tetragonal scheelite bismuth vanadate (I4₁/a, #88) | G0W0 from r²SCAN | calculated band gap by G0W0 3.45 eV
TlZn2Ga3S8 (P-4) | G0W0 from r²SCAN | calculated band gap by G0W0 3.04 eV